Cs$_{2}$Cu$_{2}$ZrTe$_{4}$ (C222) by PBEsol => formation enthalpy -0.68 eV/atom